Computed values

- Si3N4 on Si(001), N atom (bonded to 3 Si at 1.74 to 1.76 Å; 5.9 Å from the defect's centre; 0.8 Å into the amorphous Si3N4 from the interface) at a Si vacancy with added 2 H (charge 0; 4.3 Å into the Si from the interface) in a stack: HSE06 (remark: one small model of the interface) N IAO charge (ground state) -1.11 e
- clean (110) facet of W, reaction [C4H10O3P]H* + MoO2Cl2 → [C4H10O3P]MoOCl2(OH)* at a full inhibitor layer of butylphosphonic acid (bound by BuPO3H2 → PC4H10O3* + ½ H2; 5.4 per nm²), A = 1.48 nm² per cell: rev-vdW-DF2//r2SCAN+rVV10 (remark: not checked against measurements; the adsorbed precursor is ionized, so this holds only at about one per cell) barrier height measured from the adsorbed state 0.94 eV
- WCl₅···Si(OCH₃)(OSiH₃)₃ reactant complex on the gas-phase pathway to W(CH₃O)Cl₄ + SiCl(OSiH₃)₃, doublet; second reactant: a molecular model of a methoxy group; surface modeled: silica: ωB97X-D3(BJ) Si–Cl distance (bond formed in the reaction) 3.32 Å, Mayer bond order for the silicon–chlorine bond established in the course of the reaction 0.06
- native oxide of molybdenum, modeled as amorphous MoO₃ with 4.1 OH per nm², reaction O-H* + butanal → O-(butanal·H)*, A = 1.46 nm² per cell: HSE06-D3(BJ)//r2SCAN+rVV10 (remark: not checked against measurements; one patch of a glass that a learned potential made) reaction energy from the separated reactants to the adsorbed products, with the surface annealed -1.18 eV
- an O vacancy in a stack of monoclinic HfO2(010) between TiN(001) electrodes with 3.7 more O per nm², 2.0 Å from the electrode's outer plane at interface 1, at a site bonded to 2 Hf + 1 Ti, 9.4×10¹³ per cm²: r2SCAN (remark: one site in one model; only metastable here; includes a wider rearrangement of the stack; not checked against measurements) defect formation energy for electrons exchanged with the electrode Fermi level, with respect to O₂ molecules 6.06 eV, ΔE for O scavenging from this site into an inner N site of the electrode, displaced N towards or into the interface (negative if favourable) 6.98 eV, scavenging energy for moving this site's O into an existing N vacancy in the electrode (negative = favourable) 1.71 eV, E(O moved to nearer interface) − E(O at this site) 3.74 eV
- Al(C2H5)F2 adsorbed on Al/Ni-terminated NiAl(110): r2SCAN+rVV10//rev-vdW-DF2 (remark: the same calculation in rev-vdW-DF2 missed its lab check) adsorption energy (negative values indicate binding) -2.13 eV, formation energy referenced to solid Al and gas-phase CH₄, HF and H₂ -3.25 eV
- polar orthorhombic (Pca21) Hf0.5Zr0.5O2 with V on 12.5% of the cation sites and N on 6.25% of the anion sites, stress-free, one quasi-random Hf14Zr14V4O60N4 cell: HSE06 (remark: not checked against measurements; the polar phase is strongly distorted) lattice constant a 5.330 Å, lattice parameter b 5.007 Å, lattice constant c 5.070 Å
- H₂PO₄⁻-mediated Si–N bond breaking in the Si(OH)₃-NHSiH₃ cluster model of silicon nitride in water, associative attack at 1 molar etchant, with 3 more water molecules included explicitly: LC-ωPBE-D3(BJ)/SMD//B3LYP-D4 (remark: this method missed its lab check; ωB97M-V's Si-N barriers are far below those from measured etch rates) largest free energy barrier at 25 °C measured from the reactants or any preceding minimum 58.0 kJ mol⁻¹, common logarithm of the transition-state theory (TST) rate per bond per second in 1 molar etchant at 25 °C 2.6
- conversion of adsorbed N(CH₃)₂ and adsorbed N₂H₄ into adsorbed HN(CH₃)₂ and adsorbed NH₂NH on N/Ti-terminated TiN(100): harmonic transition-state theory on RPBE//rev-vdW-DF2 (remark: a lower minimum than the products' lies just after the saddle) common logarithm of the rate constant of the back reaction in s⁻¹ per site, at 300 °C and unit coverages 11.2
- ring-opening reaction of cyclo[CCCHCHCH]* to adsorbed CCHCHCHC over Rh(211): rev-vdW-DF2 breaking C–C bond length in the transition state 1.85 Å, transition-state imaginary-mode wavenumber with immobile slab atoms, sign dropped 286 cm⁻¹, net QTAIM charge on the adsorbate in the transition state -0.59 e, ZPE correction to the forward barrier -0.07 eV
- the reaction CH2CHCCH2O* → CHCHCCH2O* + H* on Ru(10-11): harmonic transition-state theory on rev-vdW-DF2 (remark: this method missed its lab check on barriers) lg(k_fwd/s⁻¹) at 200 °C 11.3, lg(k_fwd/s⁻¹) at 300 °C 11.7, lg(k_fwd/s⁻¹) at 400 °C 11.9, common logarithm of the rate constant of the back reaction in s⁻¹ per site, at 300 °C and unit coverages 8.5
- formation of [Ta(SO₄)₂(OH)(H₂O)₃] from [Ta(SO₄)(OH)₃(H₂O)₂], HSO₄⁻ and H⁺ in aqueous solution with release of H₂O, ligand, in any protonation state: sulfate: PBE0-D3(BJ)/SMD//B3LYP-D4 with no outer waters and a literature proton hydration energy (remark: not checked against measurements, and ωB97M-V/SMD's mean absolute error on binding constants is 8.1 log units) log K at 25 °C -9.9
- acid-mediated hydrolysis of the germanium–fluorine bond of the [GeF₄–F]⁻ ion by H₃O⁺ in aqueous medium, associative attack at 1 molar etchant, with 3 more water molecules included explicitly: r2SCAN-D4/SMD//B3LYP-D4 (remark: this method missed its lab check) largest free energy barrier at 25 °C measured from the reactants or any preceding minimum 52.9 kJ mol⁻¹, common logarithm of the transition-state theory (TST) rate per bond per second in 1 molar etchant at 25 °C 3.5
- the reaction CoO* → Co* + O* on Co(0001): rev-vdW-DF2 (remark: this method puts whole depositions too far uphill) Δ_rE for separately adsorbed species -0.27 eV
- gas-phase dissociative ionization e⁻ + GaMeI2 → GaMeI + I⁺ + 2 e⁻: ωB97M-V//ωB97X-D3(BJ) (remark: not checked against measurements) thermodynamic threshold (T = 0 K) 13.32 eV
- gas-phase dissociative ionization e⁻ + SnMe2(SiH3) → SnMe2⁺ + SiH3 + 2 e⁻: CCSD(T)//ωB97X-D3(BJ) (remark: not checked against measurements) thermodynamic threshold (T = 0 K) 9.37 eV
- gaseous SiCpCl, name: chloro(cyclopentadienyl)silicon: B2GP-PLYP-D3(BJ)//ωB97X-D3(BJ) (remark: not checked against measurements) vertical ionization potential 8.92 eV, adiabatic ionization energy (AIE) 8.11 eV, adiabatic electron affinity (rearranged anion) 0.51 eV, anion vertical detachment energy (after anion rearrangement) 1.26 eV
- tetragonal (P42/nmc) HfO2 with Gd on 6.25% of the cation sites, Sc on 6.25% of the cation sites and compensating vacancies on 3.12% of the O sites, stress-free, one quasi-random Hf28Gd2Sc2O62 cell: HSE06 (remark: not checked against measurements; the tetragonal cell is distorted, and is tetragonal only on average) shortest axis of the pseudocubic unit cell 5.107 Å, median of the three pseudocubic lattice parameters 5.110 Å, longest pseudocubic lattice parameter 5.143 Å
- Si(OH)F₂-SiH₃ + HO₂⁻ reaction in water (Si–Si bond oxidation, silicon cluster model), 3 additional explicit water molecules, 1 M etchant, stepwise oxidation: r2SCAN-D4/SMD//B3LYP-D4 (remark: this method missed its lab check) largest free energy barrier at 25 °C measured from the reactants or any preceding minimum 27.1 kJ mol⁻¹, common logarithm of the transition-state theory (TST) rate per bond per second in 1 molar etchant at 25 °C 8.0
- Cu-atom loss from Cu(OH)⁻ to give OH⁻ in the gas phase: ωB97M-V//ωB97X-D3(BJ) (remark: not checked against measurements) ΔE of dissociation at 0 K 2.34 eV
- hydrogenated amorphous silicon carbonitride (SiCN:H) with 39% H (modelled as Si36N22C28H54), one He atom, at one cell's lowest site, centred 2.68 Å from the nearest atom of the undisturbed glass, closest contact He to H 2.68 Å, at rest: r2SCAN+rVV10 (remark: the glass is a bond-switching model) Bader topological charge of He -0.01 e, maximum atomic displacement of the glass 0.01 Å, strain energy of the glass network 0.00 eV
- gaseous Zr(NMe2): ωB97M-V//PBE0-D3(BJ) (remark: a ground state's spin is unsure) energy of the quartet relative to the doublet 31.7 kJ/mol
- F/NH-terminated β-Si₃N₄(0001) (6.0 F/nm², 6.0 NH/nm²), etch step (*N)2(*NH)SiF + CH3F(g) → (*N)2SiF2 + *NH(CH3) (CH3F breaking the Si-N back bond (to *NH)), simulation cell of 1.50 nm²: transition-state theory on HSE06-D3(BJ)//r2SCAN+rVV10 with a CCSD(T) cluster correction (remark: r2SCAN+rVV10 missed its lab check on barriers; a lower path may exist) log₁₀[r(1 Torr, 25 °C)/s⁻¹] for reaction from the gas phase (r per free site) -62.5, log₁₀[r(1 Torr, 250 °C)/s⁻¹] for reaction from the gas phase (r per free site) -35.1, log₁₀[r(1 Torr, 600 °C)/s⁻¹] for reaction from the gas phase (r per free site) -20.3, base-10 logarithm of the first-order rate constant in s⁻¹ for reaction of the adsorbed reactant at 25 °C -57.3, base-10 logarithm of the first-order rate constant in s⁻¹ for reaction of the adsorbed reactant at 250 °C -28.1, base-10 logarithm of the first-order rate constant in s⁻¹ for reaction of the adsorbed reactant at 600 °C -12.5
- otherwise clean Si(001)-2×1 at ε∥ = +3.0%, reaction Cl* + H* → HCl(g) (recombinative desorption) at neighbouring atoms of two dimers in one row (Si-Cl and Si-H), A = 2.51 nm² per surface cell: HSE06-D3(BJ)//r2SCAN+rVV10 (remark: r2SCAN+rVV10 missed its lab check on barriers; a bare dimer is flat rather than buckled in some state; a lower path may exist; on this stretched face a flat dimer may be lower; the saddle may be that of another motion) forward reaction barrier, E_a,fwd 2.42 eV, ΔE‡_rev (adsorbed products) 0.03 eV, overall energy barrier including desorption (largest rise from any state to a later one) 2.81 eV
- substitutional Zn on the Al site at the Σ5(310)[001] symmetric tilt grain boundary of CsCl-type RuAl, solute coverage of 3.55 nm⁻²: PBEsol + Landauer transport (remark: the same calculation in r2SCAN missed its lab check on pure metals' clean boundaries; may not be converged) ΔRA relative to the clean boundary 0.1 fΩ m², resistance-area product 2.34 fΩ m², mean reflection coefficient for electrons 75.5 %, area-normalized Landauer conductance 0.3221 ×10¹⁵ S/m²
- adsorbed layer of OH on Si-terminated TaSi₂(101̄2), in-plane cell area 1.53 nm²: optB88-vdW//rev-vdW-DF2 (remark: not checked against measurements) average formation energy per adsorbate at a coverage of 0.7 nm⁻², relative to gas-phase H₂O and H₂ -1.21 eV, average formation energy per adsorbate at a coverage of 2.0 nm⁻², relative to gas-phase H₂O and H₂ -1.20 eV
- amorphous In-Zn oxide (In:Zn = 1:1), In atom (bonded to 5 O and 1 H; to 6 O without the defect; 1.95 Å from the defect) at an O vacancy holding one H (charge -1; as H on metal; the missing O was bonded to 3 In and 1 Zn; nearest metals In at 1.7 Å, In at 2.3 Å, In at 2.5 Å, In at 2.5 Å and Zn at 3.5 Å): LAK on r2SCAN geometries (remark: such values missed their lab check, which had only other elements; a learned potential made the glass; it may ionize in a larger cell; metals trap two of the electrons, and in HSE06 such forms are almost never as stable as charge +1) ¹¹⁵In quadrupole coupling C_Q (eQV_zz/h) 111 MHz
- D022-TiGa₃ [I4/mmm]: r2SCAN + Boltzmann transport with electron-phonon scattering (remark: this method missed its lab check) a-axis phonon-limited resistivity at 295 K 11.4 μΩ cm, c-axis phonon-limited resistivity at 295 K 12.7 μΩ cm, phonon-limited electrical resistivity at 295 K from the direction-averaged conductivity 11.8 μΩ cm, electron mean free path λ at 295 K, from the ρλ product and the phonon-limited resistivity 12.2 nm
- 2H-WSe₂, P_Se–V_Se pair, 2H phase, experimental lattice constants, charge state 0, C_3v symmetry: RPBE mean P–W distance (defect P to 3 W neighbours) 2.374 Å
- isolated neutral Ni–Te diatomic system, Te → Ni (at rest), vs. E_lab, classical scattering on the repulsive part of V(r), lowest state found: scalar-relativistic r2SCAN (remark: not checked against measurements) nuclear stopping cross section per target atom at a projectile energy of 317 eV 590 eV Å², nuclear stopping cross section per target atom at a projectile energy of 952 eV 1140 eV Å², nuclear stopping cross section per target atom at a projectile energy of 3174 eV 2090 eV Å², nuclear stopping cross section per target atom at a projectile energy of 9522 eV 3330 eV Å²
- splitting of a free SbHF₂ molecule into neutral SbHF and F fragments: PBE0-D3(BJ)//ωB97X-D3(BJ) (remark: not checked against measurements) bond dissociation energy at 0 K 4.50 eV
- 180-degree domain wall lying in the (100) plane of tetragonal Pb₀.₈₃₃Ca₀.₁₆₇TiO₃, 180-site random alloy, single realization: r2SCAN+rVV10 a (single domain) 3.849 Å, single-domain lattice parameter c 4.237 Å